SCAN+rVV10 run on hexagonal ZnCaOS (P6_3mc) finished: volume = 17 A^3/atom
DFT (r2SCAN) run on orthorhombic Ga2BP3 (Cmc2_1), uniaxial strain ∥ [010]: +1.5%, transverse dimensions constant (remark: without LO-TO splitting) finished: highest phonon wavenumber at q = 0 (without LO–TO splitting) = 680 cm-1